First-principles data

We ran r2SCAN meta-GGA on a Zn atom (bonded to 4 O; to 5 O without the defect; 2.83 Å from the defect) at an O vacancy holding one H (charge +1; as H on metal; the missing O was bonded to 1 In, 1 Ga and 2 Zn; nearest metals Ga at 1.7 Å, Zn at 2.1 Å, In at 2.5 Å, Zn at 2.8 Å and Zn at 3.5 Å) in amorphous multicomponent oxide with In, Ga and Zn cations in a mole ratio of 4:2:3 (remark: not checked against measurements; a learned potential made the glass; without the cell's charged background, about 0.2 eV higher per unit of positive charge; with the core hole its sign may differ) and found that its initial-state Zn 1s binding energy relative to the average for zinc in the defect-free film is 0.10 eV and its ΔE_B(Zn 1s, initial state) with respect to the same site in the defect-free cell is 0.23 eV. When F-43m InP containing 6.1×10²⁰ cm⁻³ of Se_P defects (3.12% of P sites) (periodic array of neutral dopants, at the undoped r2SCAN+rVV10 lattice, no spin-orbit coupling) is calculated with HSE06 on r²SCAN geometries (remark: this method missed its lab check), the ΔE_BM (pristine host, rigid-band model, equal electron density) is 1.084 eV, the electron optical mass (pristine host, rigid-band model, same carrier concentration) is 0.268 m_e and the unscreened free-carrier plasma energy from rigid filling of the undoped host's conduction bands to the same electron concentration is 1.78 eV. We ran rev-vdW-DF2 on an ordered monolayer of the phosphonic acid C18H39O3P (R-PO(OH)2 → RPO3* + H2, R = octadecyl) on bare TiN(100) (3.74 molecules per nm², 1 per cell) (remark: this kind of calculation missed its lab check) and found that its monolayer thickness d between the uppermost atoms of the uncoated substrate and of the molecules, neglecting H is 18.4 Å. We ran RPBE on RuSi (space group Pm-3m, no. 221) (in tension along [110], other stresses relaxed) and found that its σ_true at 1% tensile strain is 2.07 GPa, its σ_true at 2.5% tensile strain is 5.31 GPa and its σ_true at 5% tensile strain is 10.6 GPa. We ran PBEsol ΔSCF on r²SCAN+rVV10 geometries on a surface Si atom (bonded to 3 Si and 4 Ti, and to Si of the adsorbate; level with the adsorbate-free surface's top heavy atom) beside reacted SiCl4 (split into Cl3Si (on Si and Ti) and Cl (on Ti)) on bare, unpassivated (001) surface of the C54 polymorph of TiSi2 (coverage 0.64 per nm²) (remark: its lab check passed, but had no case like this; the thin slab distorts; the surface is metastable, as it has a lower form; other products may be lower) and found that its BE(Si 2p3/2) relative to the Fermi edge with single-line experimental calibration is 99.48 eV and its E_B(Si 2p3/2) − E_B(substrate Si 2p3/2) is 0.32 eV. We ran harmonic transition-state theory on optB88-vdW//rev-vdW-DF2 on ligand dissociation over Si-terminated Mo5Si3(110) (*Mo(CH3C(CH2)(CH3)N) → *Mo + *CH3C(CH2)(CH3)N) (remark: the same calculation in rev-vdW-DF2 missed its lab check on barriers) and found that its log₁₀ of the forward rate constant k_f (s⁻¹) at 200 °C is 2.3, its log₁₀ of the forward rate constant k_f (s⁻¹) at 300 °C is 4.0, its log₁₀ of the forward rate constant k_f (s⁻¹) at 400 °C is 5.2 and its common logarithm of the rate constant of the back reaction in s⁻¹ per site, at 300 °C and unit coverages is 8.7. When SiF* → F* + Si* on Co/Si-terminated CoSi(100) is calculated with r²SCAN+rVV10//rev-vdW-DF2 (remark: not checked against measurements; the slab's lower magnetic state isn't used), the energy change of the surface reaction, each species adsorbed on its own is 0.15 eV. We ran LAK on r²SCAN geometries on an O vacancy (charge +1; the missing O was bonded to 3 Ga; nearest metals Ga at 1.8 Å, Ga at 2.0 Å, Ga at 2.1 Å, Zn at 3.3 Å and Zn at 3.6 Å) in gallium zinc oxide (amorphous, 1 Ga per 1 Zn) (remark: not checked against measurements; a learned potential made the glass; this form is never the stable one in HSE06) and found that its standard deviation of the full EPR spectrum due to In, Ga and H hyperfine splittings is 86.1 mT, its RMS field spread σ_B of the whole In, Ga and H EPR hyperfine pattern about its center of gravity (largest single-nucleus contribution excluded) is 8.2 mT and its effective fraction of the ~160-atom cell over which the spin is delocalised (participation ratio) is 0.039. When rutile-structured TiO2 with 2 aluminum substituted for titanium and 1 missing oxygen atom per 16 formula units (lowest arrangement found, (100) film at -2% biaxial strain, space group Cm) is calculated with DFT-LDA (remark: not checked against measurements; the rutile cell can't hold a distortion that may lower it), the energy of the strained cell relative to the stress-free cell is 23.4 meV per formula unit and the mean biaxial stress (negative if compressive) is -6.3 GPa. When an In atom (bonded to 6 O; 3.85 Å from the defect) at an O vacancy holding one H (charge +1; as H on metal; the missing O was bonded to 2 In and 1 Ga; nearest metals Ga at 1.9 Å, In at 2.0 Å, In at 2.4 Å, Ga at 3.3 Å and Zn at 3.4 Å) in amorphous InGaZnO4 (cooled at 3 K/ps) is calculated with HSE06 on r²SCAN geometries (remark: such values missed their lab check, which had only other elements; a learned potential made the glass), the ¹¹⁵In nuclear quadrupole coupling constant (C_Q) is 174 MHz. When a freestanding (110)-oriented rutile TiO2 (P42/mnm) film 4 cation layers thick (2×1 cell, with 2 × (O replaced by 2 F) on each face per 38 Å² cell) is calculated with r²SCAN+rVV10 (remark: not checked against measurements), the effective coordination number in cation layer 1 from the surface, averaged over both faces is 5.6 and the effective coordination number in cation layer 2 from the surface, averaged over both faces is 5.8. We ran r²SCAN+rVV10 on rev-vdW-DF2 geometries on an ordered monolayer of the alkyne C6H10 (R-C≡CH → RCC* + ½ H2, R = butyl) on pristine (100) facet of Cu (5.26 molecules per nm², 2 per cell) (remark: this kind of calculation missed its lab check; such changes were mostly too negative) and found that its work function shift ΔΦ on coating is -1.99 eV. We ran ωB97M-V//ωB97X-D3(BJ) on gaseous SnF3Cl (name: chlorotrifluorotin) and found that its Sn 5s contribution to the orbital occupied by the extra electron at the optimized anion geometry is 40 %, its Cl 3p contribution to the orbital occupied by the extra electron at the optimized anion geometry is 22 %, its F 2p contribution to the orbital occupied by the extra electron at the optimized anion geometry is 18 %, its Sn 5p contribution to the orbital occupied by the extra electron at the optimized anion geometry is 14 % and its RMS orbital radius of the additional electron in the relaxed negative ion is 2.0 Å. We ran ωB97X-D3(BJ) on gaseous NMe2 (name: dimethylaminyl radical) and found that its ZPE correction is 2.118 eV. We ran GGA-PBEsol on antipolar orthorhombic (Pbca) Hf0.5Zr0.5O2 doped with 3.12 cat.% Sr, charge-compensated by oxygen vacancies on 1.56% of the O sites (stress-free, one quasi-random Zr16Hf15SrO63 cell) (remark: not checked against measurements) and found that its smallest of the three pseudocubic lattice parameters is 5.013 Å, its intermediate axis length of the pseudocubic unit cell is 5.087 Å and its longest pseudocubic lattice constant is 5.246 Å. We ran scalar-relativistic Hartree-Fock on an isolated pair of neutral Se and In atoms (lowest electronic state found, relative to the separate atoms) (remark: not checked against measurements) and found that its two-body interaction energy at 1.4 Å separation is 33.17 eV, its two-body interaction energy at 1.5 Å separation is 21.50 eV, its two-body interaction energy at 1.6 Å separation is 13.56 eV, its two-body interaction energy at 1.8 Å separation is 4.461 eV, its two-body interaction energy at 2 Å separation is 0.449 eV and its two-body interaction energy at 2.2 Å separation is -1.056 eV. We ran PBE0-D3(BJ)/SMD//B3LYP-D4 with 12 explicit outer waters on the aqueous equilibrium [Ga(H2O)6]³⁺ + C2H7NO ⇌ [Ga(C2H7NO)(H2O)4]³⁺ + 2 H2O (ligand, in any protonation state: ethanolamine) (remark: the same calculation in ωB97M-V/SMD missed its lab check; the method's mean absolute error on like measurements is 2.2 log units) and found that its base-10 logarithm of the binding constant K at 25 °C is 7.9. We ran ωB97M(2)//PBE0-D3(BJ) on the gas-phase reaction AsH2I → AsH + HI (remark: not checked against measurements) and found that its enthalpy change of the reaction at 298 K is 200.6 kJ mol⁻¹. We ran BEEF-vdW on rev-vdW-DF2 geometries on an ordered monolayer of the phosphonic acid C4H11O3P (R-PO(OH)2 → RPO3H* + ½ H2, R = butyl) on pristine (0001) facet of Co (3.17 molecules per nm², 1 per cell) (remark: not checked against measurements) and found that its monolayer formation energy per molecule from the uncoated substrate and the vapor (negative values favorable) is -1.34 eV and its φ (uncoated substrate) is 5.14 eV. We ran r²SCAN+rVV10 on the reaction H2 → H* + H* on amorphous WO3, OH coverage 4.1 nm⁻² (native WOx model) (1.46 nm² cell) (remark: one patch of a glass that a learned potential made) and found that its H–O separation at the saddle point for the bond that forms is 1.17 Å, its H–W separation at the saddle point for the bond that forms is 1.90 Å, its H-H distance at the transition state, for a bond that the reaction breaks is 1.07 Å and its lower bound on the magnitude of the imaginary vibrational frequency at the transition state is 1193 cm-1. When the F interstitial (F_i) in 4H-SiC (space group P63mc, no. 186) (4H polytype, charge -1, C3v symmetry, local vibrational mode: the highest of 2 found about its light atoms, mostly of atoms other than the defect's F) is calculated with HSE06 at r²SCAN's lattice (remark: further local modes may be missing; may lie within the host's longitudinal optical band), the harmonic frequency ω is 983 cm-1. We ran r²SCAN+rVV10 on the reaction O-H* + SiMe3(NMe2) → O-SiMe3* + HNMe2 (first ligand exchange) on dried amorphous SiO2, with strained, exposed Si and 1.4 free OH per nm² (1.45 nm² cell) (remark: this method missed its lab check on barriers; one patch of a glass that a learned potential made) and found that its saddle-point energy relative to the separated reactants is -0.43 eV and its E_a,rev (from adsorbed products) is 1.09 eV. We ran r2SCAN meta-GGA on (Ca, Hf)-codoped w-AlN with Ca on 12.5% and Hf on 12.5% of cation sites (stress-free, one quasi-random Al36Ca6Hf6N48 cell) and found that its static relative permittivity ε_r normal to c at constant strain is 9.25 and its ε_33^S (static) is 11.62. When Tm-doped monoclinic ZrO2 (P21/c) with Tm on 18.8% of cation sites and charge-compensating vacancies on 4.69% of O sites (stress-free, one quasi-random Zr26Tm6O61 cell) is calculated with r2SCAN meta-GGA (remark: not checked against measurements; the monoclinic phase is strongly distorted), the orientationally averaged ε_∞ is 4.62.